Calculated properties

According to PBEsol, a substitutional lanthanum impurity at the strontium site (La<sub>Sr</sub>) in SrCuBi (P4/nmm) (sublattice concentration 1/8) has a substitutional energy of -0.1 eV. According to r2SCAN, a substitutional lithium impurity at the titanium site (Li<sub>Ti</sub>) (15-fold site) in Ti<sub>5</sub>Si<sub>3</sub> (P6<sub>3</sub>/mcm) (sublattice concentration 1/20) has an a-axis length of 7.439 Å, a unit-cell parameter c of 5.146 Å, a mean dopant–neighbour distance over the 15 closest atoms of 3.016 Å and a change in cell volume per atom of 0.341 %. At the optB86b-vdW level, an isolated sheet of Sr<sub>2</sub>SnI<sub>6</sub> (C2/m) (2 monolayers) shows an ionization potential of 6.2 eV. At the PBEsol level, Co<sub>3</sub>PtNi<sub>2</sub>(110) surface (C2/m) (thickness t = 9.7 Å) shows a WF of 4.7 eV. According to vdW-DF3-opt2, TiNb<sub>5</sub>Mo<sub>6</sub>(001) surface (Immm) (thickness t = 20.3 Å) has a WF of 4.8 eV. According to PBEsol, TaWMo<sub>2</sub>(110) surface (P4/mmm) (thickness t = 4.5 Å) has a density of states within about 0.2 eV of the Fermi energy of 1.121 states/eV per atom. According to PBEsol, Au<sub>5</sub>Ag<sub>6</sub>Zn (Immm) has a θ<sub>D</sub>^el of 196.9 K. According to vdW-DF2, a substitutional iron impurity at the scandium site (Fe<sub>Sc</sub>) in Sc<sub>2</sub>C (P-3m1) (sublattice concentration 1/18) has a density of states within about 0.4 eV of the Fermi energy of 0.863 states/eV per atom, an electron spin polarization in an energy window around E<sub>F</sub> of -14.48 %, a total spin magnetic moment of the cell of 1.733 Bohr magnetons and a highest spin magnetic moment among all atomic sites of 2.426 Bohr magnetons. According to r2SCAN, RuPt(11-20) surface (P-6m2) (thickness t = 6.9 Å) has a WF of 5.0 eV. According to BLYP, the (100) surface of MoCo2Pt (I-4m2) (7.3 Å film) (remark: doubtful: it includes the strain energy of another functional's geometry) has a γ<sub>surf</sub> of 2.2 J m-2. According to mBEEF, a substitutional germanium impurity at the oxygen site (Ge<sub>O</sub>) (4-fold site) in fergusonite YNbO<sub>4</sub> (C2/c) (sublattice concentration 1/16) has a calculated largest eigenvalue gap in the neighborhood of the Fermi level of 1.981 eV and a calculated electronic gap between occupied and empty levels of 0.830 eV. In experiments on undoped YNbO4 (C2/c), the optical gap is 4.4 eV (luminescence excitation spectrum). At the r2SCAN+SOC level, the (100) surface of Rh<sub>2</sub>O<sub>3</sub>(II) (thickness t = 7.2 Å) (remark: doubtful: it includes the strain energy of another functional's geometry) shows a γ<sub>surf</sub> of 1.6 J m-2.